DFT results

Task: estimate the HISS result for calcium in an interstitial position (Caᵢ) in diamond cubic silicon (net spin 1 μB at charge +1 and 2 μB at charge 0) (remark: the spin is unsure; depends on the cell's size; from an extrapolated curve; such barriers missed their lab check, and real ones can be far lower).
Answer: classical capture barrier from the configuration-coordinate curves (electron capture at charge +1) 0.01 eV

Q: What does DD-r2SCAN give for indium incorporated on the hafnium sublattice (In_{Hf}) in monoclinic hafnia (net spin 1 μB at charge 0 and 0 μB at charge -1) (remark: the same atoms are lower as another defect; the host also self-traps holes; from an extrapolated curve; such barriers missed their lab check, and real ones can be far lower)?
A: The classical capture barrier from the configuration-coordinate curves (hole capture at charge -1) is 0.00 eV and the Marcus capture barrier (hole capture at charge -1) is 0.01 eV.

Q: What does DFT-r2SCAN give for germanium incorporated on the nitrogen sublattice (Ge_{N}) in wurtzite gallium(III) nitride (net spin 1 μB at charge 0 and 0 μB at charge -1) (remark: from an extrapolated curve; such barriers missed their lab check, and real ones can be far lower)?
A: The classical capture barrier from the configuration-coordinate curves (hole capture at charge -1) is 0.50 eV.

Q: What does HISS give for chromium incorporated on the gallium sublattice (Cr_{Ga}) in monoclinic gallium(III) oxide (on the Ga site with 6 O neighbours at a mean 2.00 Å, net spin 2 μB at charge +1 and 3 μB at charge 0) (remark: such barriers missed their lab check, and real ones can be far lower)?
A: The classical capture barrier from the configuration-coordinate curves (electron capture at charge +1) is 1.71 eV and the Marcus capture barrier (electron capture at charge +1) is 2.05 eV.

Task: estimate the HISS result for interstitial O in β-Si3N4 (P63/m) (net spin 0 μB at charge 0 and 1 μB at charge -1) (remark: a lower electronic state was found; one charge is never the lowest (negative U); from an extrapolated curve; such barriers missed their lab check, and real ones can be far lower).
Answer: classical capture barrier from the configuration-coordinate curves (electron capture at charge 0) 0.05 eV, Marcus capture barrier (electron capture at charge 0) 0.00 eV and Marcus capture barrier (hole capture at charge -1) 0.04 eV

Task: estimate the HISS result for a silicon vacancy (V_{Si}) in zinc-blende Si₀.₅Ge₀.₅ (F-43m, #216) (an ordered alloy, net spin 3 μB at charge -1 and 2 μB at charge -2) (remark: the spin is unsure; the carrier changes its orbital on the way; from an extrapolated curve; such barriers missed their lab check, and real ones can be far lower).
Answer: classical capture barrier from the configuration-coordinate curves (electron capture at charge -1) 0.00 eV

Q: What does DFT-r2SCAN give for calcium incorporated on the zirconium sublattice (Ca_{Zr}) in monoclinic zirconium dioxide (net spin 1 μB at charge -1 and 0 μB at charge -2) (remark: one charge is never the lowest (negative U); the host also self-traps holes; from an extrapolated curve; such barriers missed their lab check, and real ones can be far lower)?
A: The classical capture barrier from the configuration-coordinate curves (hole capture at charge -2) is 0.07 eV and the Marcus capture barrier (hole capture at charge -2) is 0.10 eV.

Task: estimate the DFT-r2SCAN result for Zn on Ga's site in InGaZnO4 (P2/m) (with its cations ordered, net spin 2 μB at charge +1 and 1 μB at charge 0, in a metastable form at charge +1) (remark: one charge would lose its carrier to a band; depends on the cell's size; from an extrapolated curve; such barriers missed their lab check, and real ones can be far lower).
Answer: classical capture barrier from the configuration-coordinate curves (electron capture at charge +1) 2.10 eV, Marcus capture barrier (electron capture at charge +1) 2.23 eV and Marcus capture barrier (hole capture at charge 0) 0.14 eV

Q: What does DFT-r2SCAN give for gold in an interstitial position (Auᵢ) in α-quartz silicon dioxide (net spin 1 μB at charge +2 and 0 μB at charge +1) (remark: one charge would lose its carrier to a band; such barriers missed their lab check, and real ones can be far lower)?
A: The classical capture barrier from the configuration-coordinate curves (hole capture at charge +1) is 0.26 eV.

Task: estimate the HISS result for a nitrogen vacancy (V_{N}) in sinoite (disilicon dinitride oxide) (net spin 0 μB at charge -1 and 1 μB at charge -2) (remark: such barriers missed their lab check, and real ones can be far lower).
Answer: classical capture barrier from the configuration-coordinate curves (electron capture at charge -1) 0.03 eV and Marcus capture barrier (electron capture at charge -1) 0.03 eV

Q: What does DD-r2SCAN give for a nitrogen vacancy (V_{N}) in wurtzite aluminum nitride (net spin 0 μB at charge +1 and 1 μB at charge 0) (remark: from an extrapolated curve; such barriers missed their lab check, and real ones can be far lower)?
A: The classical capture barrier from the configuration-coordinate curves (electron capture at charge +1) is 0.27 eV.

Q: What does HISS give for a native oxygen interstitial (Oᵢ) in cubic indium(III) oxide (net spin 1 μB at charge -1 and 0 μB at charge -2) (remark: one charge is never the lowest (negative U); such barriers missed their lab check, and real ones can be far lower)?
A: The classical capture barrier from the configuration-coordinate curves (electron capture at charge -1) is 0.05 eV and the Marcus capture barrier (electron capture at charge -1) is 0.03 eV.

Task: estimate the DFT-r2SCAN result for rhodium incorporated on the silicon sublattice (Rh_{Si}) in 4H-silicon carbide (on the hexagonal site of Si, net spin 0 μB at charge +1 and 1 μB at charge 0) (remark: from an extrapolated curve; such barriers missed their lab check, and real ones can be far lower).
Answer: classical capture barrier from the configuration-coordinate curves (electron capture at charge +1) 0.91 eV

Task: estimate the DD-r2SCAN result for a zirconium vacancy (V_{Zr}) in ordered Hf₀.₅Zr₀.₅O₂ (Pc, #7) (net spin 0 μB at charge -2 and 1 μB at charge -3, in a metastable form at charge -2) (remark: a lower electronic state was found; one charge is never the lowest (negative U); the host also self-traps holes; such barriers missed their lab check, and real ones can be far lower).
Answer: classical capture barrier from the configuration-coordinate curves (hole capture at charge -3) 0.13 eV

Q: What does DD-r2SCAN give for a vacancy of O in hexagonal La2O3 (P-3m1) (on the O site with 6 La neighbours at a mean 2.73 Å, net spin 0 μB at charge +2 and 1 μB at charge +1, in a metastable form at charge +2) (remark: from an extrapolated curve; such barriers missed their lab check, and real ones can be far lower)?
A: The classical capture barrier from the configuration-coordinate curves (electron capture at charge +2) is 0.43 eV.

Q: What does DD-r2SCAN give for a vacancy of O next to interstitial H in wurtzite ZnO (P63mc) (net spin 0 μB at charge +3 and 1 μB at charge +2, in a metastable form at charge +3) (remark: one charge is never the lowest (negative U); the pair isn't bound at some charges; one vibration describes it poorly; from an extrapolated curve; such barriers missed their lab check, and real ones can be far lower)?
A: The classical capture barrier from the configuration-coordinate curves (electron capture at charge +3) is 0.09 eV, the Marcus capture barrier (electron capture at charge +3) is 0.04 eV and the Marcus capture barrier (hole capture at charge +2) is 0.06 eV.